Computed values

Within DFT-HSE06, the Ru₃Ta(0001) surface (R-3m) (15.4-Å-thick slab) is found to have an E_vac − EF of 4.5 eV.
the Si₂V₂W(100) surface (P4/mbm) (16.1-Å-thick slab) was studied in r²SCAN+SOC, where its calculated VBM–CBM gap equals 0.0 eV.